Simulation summary

DFT-PBE predicts that the orthorhombic PdNiGeSi(100) surface (Pmn2_1) (d_slab = 7.0 Å) has a density of states within about 0.2 eV of the Fermi level of 0.389 states/eV per atom.
Experimentally, Ni3Fe (Pm-3m) has an ordered moment of 2.97 μB (Cu3Au type, for Fe, ordered, neutron diffraction). DFT-PBEsol predicts that L12 Ni3Fe has a density of states within about 0.2 eV of the Fermi level of 0.749 states/eV per atom, a spin polarisation near the Fermi level of -59.21 % and a largest spin moment on one atom of 2.899 μB.
DFT-PBE predicts that the MnP-type NiSi(001) surface (Pnma) (d_slab = 8.4 Å) has a density of states within about 0.2 eV of the Fermi level of 0.504 states/eV per atom.
DFT (LDA) predicts that the orthorhombic PtNiSi2(100) surface (Pmn2_1) (d_slab = 7.0 Å) has a density of states within about 0.2 eV of the Fermi level of 0.406 states/eV per atom.
DFT-PBE gives the tetragonal CoNiAl2(110) surface (P4/mmm) (d_slab = 6.1 Å) a density of states within about 0.2 eV of the Fermi level of 0.604 states/eV per atom, a spin polarisation near the Fermi level of -2.85 % and a largest spin moment on one atom of 0.304 μB.
optB88-vdW predicts that the hcp Pb(0001) surface (P6_3/mmc) (d_slab = 11.7 Å) has a density of states within about 0.2 eV of the Fermi level of 0.560 states/eV per atom.
DFT (r2SCAN) gives the (101) surface of BaCo2As2 (I4/mmm) (3.7 Å film) a density of states within about 0.2 eV of the Fermi level of 0.645 states/eV per atom, a spin polarisation near the Fermi level of -20.79 % and a largest spin moment on one atom of 1.436 μB.
DFT-PBEsol predicts that orthorhombic W2CoB2 (Immm) has a density of states within about 0.2 eV of the Fermi level of 0.477 states/eV per atom.
DFT-PBEsol gives a (111) film of Ag (about 12 Å thick, with Al for the outermost Ag) a density of states within about 0.2 eV of the Fermi level of 0.338 states/eV per atom.
DFT-PBE gives a (100)-oriented film of Al2Cd (around 9 Å thick, {110} surface in the parent cubic setting) (remark: doubtful) a density of states within about 0.2 eV of the Fermi level of 0.368 states/eV per atom.
DFT-PBE gives the tetragonal LaPd2As2(100) surface (I4/mmm) (d_slab = 6.4 Å) (remark: doubtful) a density of states within about 0.2 eV of the Fermi level of 0.465 states/eV per atom.
vdW-DF gives the monoclinic PdNiGe2(010) surface (P2_1/m) (d_slab = 5.2 Å) (remark: doubtful) a density of states within about 0.2 eV of the Fermi level of 0.405 states/eV per atom.
DFT (LDA) predicts that hexagonal HfMoN2 (P-6m2) has a density of states within about 0.2 eV of the Fermi level of 0.446 states/eV per atom and a mean Fermi velocity of 4.564 10⁵ m/s.
DFT-PBE gives the trigonal ZnAl2(10-10) surface (P-3m1) (d_slab = 7.3 Å) a density of states within about 0.2 eV of the Fermi level of 0.449 states/eV per atom.
DFT-PBEsol gives the rock salt HfC(001) surface (d_slab = 4.6 Å) (remark: doubtful) a density of states within about 0.2 eV of the Fermi level of 0.123 states/eV per atom.
WC predicts that the face-centered cubic Ti(110) surface (d_slab = 10.0 Å) has a density of states within about 0.2 eV of the Fermi level of 1.647 states/eV per atom.